Simulation summary

HSE06 gives InO2Sb (space group P63/mmc) a formation energy of -1.14 eV/atom.
HISS gives ScCu4Zn (space group F-43m) a theoretical band gap of 0.00 eV.